First-principles data

1. low-density a-InGaZnO4 containing one V_O, ρ = 5.53 g cm⁻³, averaged over O sites with 1 Ga + 2 Zn neighbours: r²SCAN (remark: a learned potential made the glass; not checked against measurements) energy relative to the mean O site, charge state +2 -0.12 eV